| compound | symmetry | theory | wavenumber of the lowest-lying optical phonon at the Brillouin zone centre (negative if imaginary) [cm-1] |
|---|---|---|---|
| orthorhombic barium nitride (Ba3N) | Cmme, #67 | HSE | -39.68 |